{"formula": "Ge3 N1 Zr5", "sg": "P63/mcm, no. 193", "case": "B incorporated on the N sublattice, 1 in 4", "xc": "DFT (PBEsol)", "substitutional energy [eV]": 2.9}
{"formula": "In4 Se8 Sn1", "sg": "R3m, no. 160", "case": "Br incorporated on the Se sublattice (next to 3 In), 1 in 16", "xc": "BEEF-vdW", "remark": "doubtful: it includes the strain energy of another functional's geometry", "substitutional energy [eV]": -0.9}
{"formula": "Ca2 Ir3 V1", "sg": "P63/mmc, no. 194", "case": "Mo incorporated on the vanadium sublattice, 1 in 6", "xc": "vdW-DF-C09", "remark": "doubtful: it includes the strain energy of another functional's geometry", "substitutional energy [eV]": 0.5}
{"formula": "Ba2 Pt5 Si1", "sg": "I4mm, no. 107", "case": "Pb incorporated on the Si sublattice, 1 in 4", "xc": "r2SCAN meta-GGA", "substitutional energy [eV]": 1.9}
{"formula": "B1 Ir6 Sc2", "sg": "Fm-3m, no. 225", "case": "Nb incorporated on the Sc sublattice, 1 in 8", "xc": "PET-OMAD-S (machine-learned potential)", "substitutional energy [eV]": 0.2}
{"formula": "Al4 Ga1 In3 P8", "sg": "P3m1, no. 156", "case": "Zn incorporated on the Ga sublattice, 1 in 4", "xc": "DFT-LDA", "remark": "doubtful: it includes the strain energy of another functional's geometry", "substitutional energy [eV]": 0.8}
{"formula": "Al1 C1 Ti3", "sg": "R-3m, no. 166", "case": "Pd incorporated on the Al sublattice, 1 in 7", "xc": "r²SCAN+rVV10", "remark": "doubtful: it includes the strain energy of another functional's geometry", "substitutional energy [eV]": -0.1}
{"formula": "In5Ga2As7", "sg": "Cm", "case": "Ge substituting for Ga (site 1 of 2), 1 in 6", "xc": "r²SCAN+D3(BJ)-ATM", "remark": "doubtful: it includes the strain energy of another functional's geometry", "substitutional energy [eV]": 1.2}
{"formula": "F6 Mg1 Mn1 Rb2", "sg": "Fm-3m, no. 225", "case": "Ca incorporated on the Mg sublattice, 1 in 4", "xc": "r²SCAN+rVV10", "substitutional energy [eV]": -0.5}
{"formula": "C2 P1 Sb1 Sc4", "sg": "P-6m2, no. 187", "case": "As incorporated on the Sb sublattice, 1 in 4", "xc": "DFT-LDA", "remark": "doubtful: it includes the strain energy of another functional's geometry", "substitutional energy [eV]": -0.1}
{"formula": "Al3 Pt1 Ta1 Ti1", "sg": "Amm2, no. 38", "case": "Au incorporated on the Pt sublattice, 1 in 6", "xc": "WC", "remark": "doubtful: it includes the strain energy of another functional's geometry", "substitutional energy [eV]": 0.9}
{"formula": "Bi2 Ca4 O1", "sg": "I4/mmm, no. 139", "case": "Cl incorporated on the O sublattice, 1 in 5", "xc": "r²SCAN+D3(BJ)-ATM", "substitutional energy [eV]": 3.6}
{"formula": "chalcopyrite zinc silicon arsenide", "sg": "I-42d, no. 122", "case": "Br incorporated on the As sublattice, 1 in 16", "xc": "DFT (PBEsol)", "substitutional energy [eV]": 1.3}
{"formula": "Hf1 La3 Sb5", "sg": "P63/mcm, no. 193", "case": "Y incorporated on the La sublattice, 1 in 12", "xc": "HSE06 hybrid DFT", "remark": "doubtful: it includes the strain energy of another functional's geometry", "substitutional energy [eV]": 0.6}
{"formula": "Cs1 H1 O7 S2", "sg": "P-1, no. 2", "case": "N incorporated on the O sublattice (site 7 of 7), 1 in 28", "xc": "HSE06 hybrid DFT", "substitutional energy [eV]": 4.1}
{"formula": "Al6 Co3 Ni1 Ru2", "sg": "Pmmm, no. 47", "case": "Ga incorporated on the Al sublattice (next to 6 Al, 4 Co, 2 Ni and 2 Ru), 1 in 12", "xc": "HSE06 hybrid DFT", "remark": "doubtful: it includes the strain energy of another functional's geometry", "substitutional energy [eV]": -0.2}
{"formula": "Co1 Si4", "sg": "P3121, no. 152", "case": "Ir incorporated on the Co sublattice, 1 in 6", "xc": "r2SCAN meta-GGA", "substitutional energy [eV]": -0.8}
{"formula": "BaMgZn2Ga2", "sg": "P-3m1", "case": "Al substituting for Zn, 1 in 18", "xc": "DFT (PBEsol)", "substitutional energy [eV]": 0.1}
{"formula": "CuAl2-type iron digermanide", "case": "Ru incorporated on the Ge sublattice, 1 in 16", "xc": "HSE06 hybrid DFT", "substitutional energy [eV]": 0.4}
{"formula": "niobium monoxide (NbO)", "sg": "Pm-3m, no. 221", "case": "Ce incorporated on the Nb sublattice, 1 in 12", "xc": "TM", "remark": "doubtful: it includes the strain energy of another functional's geometry", "substitutional energy [eV]": 0.2}
{"formula": "beta-lutetium pyrosilicate", "case": "H incorporated on the O sublattice (site 3 of 3), 1 in 28", "xc": "vdW-DF-cx", "remark": "doubtful: it includes the strain energy of another functional's geometry", "substitutional energy [eV]": 6.5}
{"formula": "L12 FePd3", "sg": "Pm-3m, no. 221", "case": "Bi incorporated on the Fe sublattice, 1 in 8", "xc": "DFT (PBEsol)", "remark": "doubtful", "substitutional energy [eV]": -0.4}
{"formula": "Cd3 Pb1 Se2 Te2", "sg": "Cm, no. 8", "case": "Sb incorporated on the Se sublattice (4-fold site), 1 in 8", "xc": "DFT (PBEsol)", "substitutional energy [eV]": 1.7}
{"formula": "Ge1 V7", "sg": "Pm-3, no. 200", "case": "Si incorporated on the Ge sublattice, 1 in 4", "xc": "r2SCAN meta-GGA", "substitutional energy [eV]": -0.4}